DFT results

Compound	Case	Theory	Remark	Shortest Co-Al distance [Å]	Shortest Co-Ni distance [Å]	Bader charge of the Co solute [e]	Expansion normal to the boundary, relative to the clean one [Å]
Co substituting for Ni at the Σ5 (210)[001] symmetric tilt grain boundary in CsCl-type NiAl	1.36 solute atoms per nm²	DFT-r2SCAN	the solute's site lies off the boundary plane	2.46	2.71	-1.72	0.01